First-principles data

AlFeGa₂ (Cmmm)
functional: r2SCAN
total magnetic moment per atom: 0.00 μ_B/atom

H₂MgNSc (P3m1)
functional: r2SCAN
density: 2.92 g/cc
E_hull (compound itself excluded from the hull): 95 meV atom⁻¹
cohesive energy (E_coh): 3.98 eV/atom

NbFe2 (P6222)
functional: r2SCAN+rVV10
V/N: 14.0 Å^3/atom

Ba₃Ge₂Sn₄ (P-3m1)
functional: r2SCAN
calculated band-gap energy: 0.00 eV

Ir₂O₆Sn (Pmn2₁)
functional: r2SCAN+rVV10
V/N: 11.0 Å^3/atom

O₅Y₄ (I2₁2₁2₁)
functional: r2SCAN+rVV10
calculated Eg (direct): 0.40 eV

Ga₂O₂Zn (P2₁/c)
functional: r2SCAN
V/N: 14.2 Å^3/atom

Mo₂O₆Zr (P4₂/mnm)
functional: r2SCAN
formation enthalpy: -2.53 eV/atom